Crystal; Space group; System; Method; Result
CaPbCdO₂I₂; Cm; -; r2SCAN meta-GGA; average electron effective mass 0.67 mₑ
Ca₃AgMg₂; P4/mmm; -; DFT-LDA; formation energy from the elements -0.17 eV per atom
Ba₃MoO₆; C2/m; +1% biaxial strain in the (010) plane; r2SCAN meta-GGA; computed energy band gap 2.34 eV
palmierite-type Ba₃Nb₂O₈; R3̄m; -1% biaxial strain in the (10-10) plane; r2SCAN+rVV10; "E_strained − E_unstrained 1.656 meV per atom; average in-plane normal stress (+ tensile, − compressive) -1.565 GPa"